Calculated properties

Q: What does r2SCAN give for BaIn2(110) surface [Imma] (terminated by In over Ba)?
A: The change in distance of the outermost In atoms from the slab midplane on relaxation is -0.36 Å.

Q: What does r2SCAN+U give for Ba4FeRuO8(010) surface [Cmmm] (terminated by Ba2O2 over FeRuO4)?
A: The change in distance of the outermost Ba atoms from the slab midplane on relaxation is -0.01 Å and the change in distance of the outermost O atoms from the slab midplane on relaxation is -0.03 Å.

Q: What does r2SCAN give for the (100) surface of RbNaO [P4/nmm] (ending in half a plane of RbNaO over RbNaO)?
A: The change in distance of the outermost Rb atoms from the slab midplane on relaxation is 0.04 Å, the change in distance of the outermost O atoms from the slab midplane on relaxation is -0.12 Å and the change in distance of the outermost Na atoms from the slab midplane on relaxation is 0.45 Å.

Task: estimate the r2SCAN result for the (103) surface of HoNi2Ge2 [I4/mmm] (ending in Ni over Ge).
Answer: change in distance of the outermost Ni atoms from the slab midplane on relaxation -0.45 Å

Task: estimate the r2SCAN result for alpha-Zr2N2S(01-11) surface (terminated by N over Zr).
Answer: change in distance of the outermost N atoms from the slab midplane on relaxation -0.07 Å

Task: estimate the r2SCAN result for AgZn2GaS4(101) surface [I-42m] (terminated by half a plane of Ag over S).
Answer: change in distance of the outermost Ag atoms from the slab midplane on relaxation -0.73 Å

Q: What does r2SCAN give for the (10-10) surface of HoCuPb [P63mc] (ending in CuPb over 2 Ho)?
A: The change in distance of the outermost Cu atoms from the slab midplane on relaxation is -0.16 Å and the change in distance of the outermost Pb atoms from the slab midplane on relaxation is 0.19 Å.

Task: estimate the r2SCAN+rVV10 result for C3H12Li2N6O7S(11-1) surface [C2/c] (terminated by H3O over Li).
Answer: change in distance of the outermost O atoms from the slab midplane on relaxation -0.04 Å

Task: estimate the r2SCAN result for C15 UAl2(100) surface (terminated by half a plane of U over 2 Al).
Answer: change in distance of the outermost U atoms from the slab midplane on relaxation -0.17 Å

Task: estimate the r2SCAN result for Ce2CrN3(101) surface [Immm] (terminated by Ce over N).
Answer: change in distance of the outermost Ce atoms from the slab midplane on relaxation -0.14 Å

Task: estimate the r2SCAN result for delafossite AgRhO2(01-12) surface [R-3m] (terminated by O over AgRh).
Answer: change in distance of the outermost O atoms from the slab midplane on relaxation -0.11 Å

Q: What does r2SCAN+rVV10 give for ordered Hg0.25Zn0.75Te(010) surface [Pmn2_1] (terminated by Zn2Te2 over Te)?
A: The change in distance of the outermost Zn atoms from the slab midplane on relaxation is -0.65 Å and the change in distance of the outermost Te atoms from the slab midplane on relaxation is 0.21 Å.